First-principles data

1. CaSrAgGa [F-43m, #216]: DFT (LDA) calculated E_gap 0.00 eV